Calculated properties

[DFT-HSE06] YCrO4F (space group C2/m, monoclinic), sulfur-for-oxygen substitution (site 1 of 3), 1-in-16 replacement: calculated largest spacing between adjacent energy levels near the Fermi level = 2.771 eV, calculated HOMO-LUMO energy gap ΔEHL = 2.771 eV
[DFT-HSE06] Ni2GeO4 (space group Fd-3m), Cr substituting for Ge, 1 in 4: calculated largest spacing between adjacent energy levels near the Fermi level = 2.747 eV, calculated HOMO-LUMO energy gap ΔEHL = 2.747 eV, M_tot per cell = 18 μB, maximum local spin moment = 1.828 μB